Q: What does HSE06@PBE give for an isolated sheet of Sn₂SeS₃?
A: The calculated widest gap in the density of states around EF is 1.940 eV and the calculated HOMO-LUMO gap is 1.940 eV.